Ti-substituted HfO2 (monoclinic, P21/c) with a Ti cation fraction of 9.38%, unstressed, disorder represented by a single Hf29Ti3O64 quasirandom cell; r2SCAN+rVV10 (remark: not checked against measurements); mean electronic dielectric constant 4.77
monoclinic (P21/c) HfO2 with Nd on 6.25% of the cation sites and compensating vacancies on 1.56% of the O sites, stress-free, one quasi-random Hf30Nd2O63 cell; HSE06 hybrid DFT (remark: not checked against measurements); mean electronic dielectric constant 4.24
Ba-doped tetragonal (P42/nmc) Hf0.75Zr0.25O2 with Ba on 3.12% of cation sites and compensating vacancies on 1.56% of O sites, unstressed, disorder represented by a single Hf23Zr8BaO63 quasirandom cell; DFT (PBEsol) (remark: not checked against measurements; the tetragonal cell is distorted, and is tetragonal only on average); mean electronic dielectric constant 5.25
tetragonal (P42/nmc) Hf0.5Zr0.5O2 with Al on 6.25% of the cation sites and compensating vacancies on 1.56% of the O sites, clamped to the polar phase's (111) plane at -1% biaxial strain, in its own lowest orientation, one quasi-random Hf15Zr15Al2O63 cell; r2SCAN+rVV10 (remark: not checked against measurements; the tetragonal cell is distorted, and is tetragonal only on average); mean electronic dielectric constant 4.79
tetragonal (P42/nmc) Hf0.25Zr0.75O2 with Ca on 3.12% of the cation sites and compensating vacancies on 1.56% of the O sites, stress-free, one quasi-random Zr24Hf7CaO63 cell; DFT (PBEsol) (remark: not checked against measurements); mean electronic dielectric constant 5.42
P21/c ZrO2 co-doped with 3.12% Al and 3.12% Gd on the cation sublattice, charge-compensated by vacancies on 1.56% of O sites, unstressed, disorder represented by a single Zr30AlGdO63 quasirandom cell; r2SCAN meta-GGA (remark: not checked against measurements); mean electronic dielectric constant 4.78
aluminum–yttrium co-doped tetragonal ZrO2 (P42/nmc), on 6.25% and 6.25% of cation sites respectively, with 3.12% of O sites vacant as compensation, unstressed, disorder represented by a single Zr28Al2Y2O62 quasirandom cell; r2SCAN meta-GGA (remark: not checked against measurements; the tetragonal cell is distorted, and is tetragonal only on average); mean electronic dielectric constant 4.88
polar orthorhombic (Pca21) ZrO2 with Ba on 6.25% of the cation sites and compensating vacancies on 3.12% of the O sites, unstressed, disorder represented by a single Zr30Ba2O62 quasirandom cell; r2SCAN meta-GGA (remark: not checked against measurements); mean electronic dielectric constant 4.95
La,F-codoped monoclinic Hf0.5Zr0.5O2 (P21/c) with La on 6.25% of cation sites and F on 3.12% of anion sites, unstressed, disorder represented by a single Hf15Zr15La2O62F2 quasirandom cell; DFT (PBEsol) (remark: not checked against measurements); mean electronic dielectric constant 5.03
P42/nmc-phase Hf0.5Zr0.5O2 with 6.25% O-site vacancies left uncompensated, unstressed, disorder represented by a single Hf16Zr16O60 quasirandom cell; DFT (PBEsol) (remark: not checked against measurements); mean electronic dielectric constant 6.60
monoclinic Hf0.75Zr0.25O2, space group P21/c, unstressed, disorder represented by a single Hf24Zr8O64 quasirandom cell; r2SCAN+rVV10 (remark: not checked against measurements); mean electronic dielectric constant 4.66
Pca21 Al:HfO2 (12.5% Al on the cation sublattice, 3.12% compensating V_O on the O sublattice, dopants filling adjacent (001) cation planes in sequence), no external stress, supercell composition Hf28Al4O62; r2SCAN meta-GGA (remark: not checked against measurements); mean electronic dielectric constant 4.47
La-doped tetragonal (P42/nmc) ZrO2 with La on 12.5% of cation sites and compensating vacancies on 3.12% of O sites, lattice-matched to the polar phase's (111) plane under 0% biaxial strain, own minimum-energy orientation, cation disorder from a single Zr28La4O62 SQS; r2SCAN+rVV10 (remark: not checked against measurements; the tetragonal cell is distorted, and is tetragonal only on average); mean electronic dielectric constant 5.00
vacancy-compensated Al-doped Pca2₁ ZrO2 (Al on 12.5% of cation sites, vacancies on 3.12% of O sites) with the dopants filling adjacent cation planes normal to b in turn, no external stress, supercell composition Zr28Al4O62; HSE06 hybrid DFT (remark: not checked against measurements; the polar phase is strongly distorted); mean electronic dielectric constant 4.47
polar Pca2₁ HfO2 with cation-site fractions of 6.25% Ca and 6.25% Mo, unstressed, disorder represented by a single Hf28Ca2Mo2O64 quasirandom cell; DFT-LDA (remark: not checked against measurements); mean electronic dielectric constant 5.44
Lu-doped m-Hf0.5Zr0.5O2 (P21/c), 18.8 cat% Lu, with 4.69% compensating O vacancies, unstressed, disorder represented by a single Hf13Zr13Lu6O61 quasirandom cell; r2SCAN meta-GGA (remark: not checked against measurements); mean electronic dielectric constant 4.49